Crystal & Space group & Theory & Remark & Energy of mixing ΔE$_{mix}$ (reference states: BaAl$_2$Ge$_2$ and SrAl$_2$Ge$_2$, both in space group I4/mmm) [meV per atom] \\
\hline
BaSrAl$_4$Ge$_4$ & Cmmm, orthorhombic & WC & doubtful: it includes the strain energy of another functional's geometry & 1.780 \\